## CuAg2In (space group I4/mmm)
HSE06 hybrid DFT results
remark: without LO-TO splitting
maximum zone-center phonon frequency (no LO-TO splitting): 158 cm⁻¹

## InGaSbAs (space group Pm)
SevenNet-l3i5 (machine-learned potential) results
remark: without LO-TO splitting
maximum zone-center phonon frequency (no LO-TO splitting): 217 cm⁻¹

## Al2B (space group P-3m1)
SevenNet-0 (machine-learned potential) results
remark: without LO-TO splitting
maximum zone-center phonon frequency (no LO-TO splitting): 612 cm⁻¹

## Y4InZn (space group P4/mmm), using the Y4AuZn cell parameters
GGA-PBEsol results
remark: without LO-TO splitting
maximum zone-center phonon frequency (no LO-TO splitting): 160 cm⁻¹

## Sr5MgS6 (space group C2/m), [010] axis strained uniaxially by +2.4%
HSE06 hybrid DFT results
remark: without LO-TO splitting
maximum zone-center phonon frequency (no LO-TO splitting): 261 cm⁻¹

## Ta5Rh (space group C2/m)
r2SCAN meta-GGA results
remark: without LO-TO splitting
maximum zone-center phonon frequency (no LO-TO splitting): 191 cm⁻¹

## Cr3MnAl2 (space group P4mm)
MACE-MPA-0 (machine-learned potential) results
remark: without LO-TO splitting
maximum zone-center phonon frequency (no LO-TO splitting): 334 cm⁻¹

## IrAg2CuAl4 (space group P3m1), [11-20] axis strained uniaxially by +1.6%
GGA-PBEsol results
remark: without LO-TO splitting
maximum zone-center phonon frequency (no LO-TO splitting): 375 cm⁻¹

## Mg4LaY (space group F-43m), (110) plane strained biaxially by -3%
GGA-PBEsol results
remark: without LO-TO splitting
maximum zone-center phonon frequency (no LO-TO splitting): 344 cm⁻¹

## Fe3Ge (space group Pm-3m), [111] axis strained uniaxially by -3%
GGA-PBEsol results
remark: without LO-TO splitting
maximum zone-center phonon frequency (no LO-TO splitting): 305 cm⁻¹

## MnCoTe (space group F-43m), [111] axis strained uniaxially by +3%
r2SCAN meta-GGA results
remark: without LO-TO splitting
maximum zone-center phonon frequency (no LO-TO splitting): 239 cm⁻¹

## Ir3PtGe4 (space group P4/mmm)
GGA-PBEsol results
remark: without LO-TO splitting
maximum zone-center phonon frequency (no LO-TO splitting): 244 cm⁻¹